Calculated properties

Arsenic at the silicon position (site 5 of 9) in GeSi3 [No. 156] (on 1 of 27 sublattice sites) was studied in PBEsol (remark: doubtful: it includes the strain energy of another functional's geometry), where its substitutional energy equals 0.52 eV.

Germanium at the gallium position in CdZnGa4O8 [No. 216] (on 1 of 8 sublattice sites) was studied in r2SCAN (remark: doubtful: it includes the strain energy of another functional's geometry), where its substitutional energy equals 2.29 eV.

Lanthanum at the yttrium position in yttrium orthoaluminate [No. 74] (on 1 of 8 sublattice sites) was studied in r2SCAN, where its substitutional energy equals 0.23 eV.

Bismuth at the tellurium position (site 2 of 2) in Zr2SSe2Te [No. 156] (on 1 of 8 sublattice sites) was studied in PBE+D3(BJ), where its substitutional energy equals 0.94 eV.